| formula | symmetry | functional | remark | result | experimental value |
|---|---|---|---|---|---|
| La<sub>3</sub>ZrZn<sub>4</sub> intermetallic | P4/mmm, #123 | DFT-r2SCAN | metallic, and in good metals electrons carry most of the heat | Pugh's ratio B/G 2.63; longitudinal speed of sound 3.60 km s⁻¹; speed of sound (transverse waves) 1.81 km s⁻¹; v<sub>m</sub> 2.03 km s⁻¹; Θ<sub>D</sub> 209 K; theoretical minimum κ<sub>L</sub> 0.48 W/(m K) | - |
| YAG (Al<sub>5</sub>Y<sub>3</sub>O<sub>12</sub>) | Ia-3d, #230 | DFT-r2SCAN | - | Pugh's ratio B/G 1.65; longitudinal speed of sound 8.62 km s⁻¹; speed of sound (transverse waves) 4.99 km s⁻¹; v<sub>m</sub> 5.54 km s⁻¹; Θ<sub>D</sub> 745 K; theoretical minimum κ<sub>L</sub> 2.1 W/(m K) | longitudinal speed of sound = 8.6 km/s (garnet, single crystal), transverse speed of sound = 4.95 km/s, Debye temperature = 750 K (single crystal) |
| Sc4InSnN | Cmcm | DFT-r2SCAN | - | DOS at E<sub>F</sub> with SOC 0.10 per eV per atom | - |
| ErGa<sub>2</sub> intermetallic | P6/mmm, #191 | DFT-r2SCAN | - | Er 5d PDOS per atom integrated over occupied states 2.0; band center ε_5d − E<sub>F</sub> of occupied Er states -2.21 eV; Ga 4s PDOS per atom integrated over occupied states 0.9; band center ε_4s − E<sub>F</sub> of occupied Ga states -7.41 eV; Ga 4p PDOS per atom integrated over occupied states 2.4; band center ε_4p − E<sub>F</sub> of occupied Ga states -3.02 eV | - |
| MgSrSbF | P4/nmm, #129 | DFT-r2SCAN | - | shear modulus 26.8 GPa; Young's modulus of elasticity 67.3 GPa; ν 0.26; density 4.45 g/cm³; inverse volume compressibility 45.4 GPa; universal elastic anisotropy index 0.40 | - |
| barium indium phosphide Ba<sub>3</sub>InP | C2/m, #12 | r²SCAN+rVV10 | - | mean atomic volume 41.3 A^3/atom | - |
| LaMgPt<sub>2</sub>Zn<sub>2</sub> intermetallic | P-3m1, #164 | DFT-r2SCAN | - | elastic tensor component C<sub>11</sub> 173 GPa; elastic tensor component C<sub>12</sub> 108 GPa; elastic tensor component C<sub>13</sub> 61.1 GPa; elastic tensor component C<sub>33</sub> 139 GPa; elastic tensor component C<sub>44</sub> 31.6 GPa; elastic tensor component C<sub>14</sub> 0.4 GPa | - |
| CaK<sub>4</sub>Si<sub>3</sub>O<sub>9</sub> | Ama2, #40 | DFT-r2SCAN | - | K 3p PDOS per atom integrated over occupied states 6.0; VBM-referenced center of mass of the occupied K 3p partial DOS -11.80 eV; Si 3p PDOS per atom integrated over occupied states 0.9; VBM-referenced center of mass of the occupied Si 3p partial DOS -3.96 eV; O 2p PDOS per atom integrated over occupied states 5.2; VBM-referenced center of mass of the occupied O 2p partial DOS -2.15 eV | - |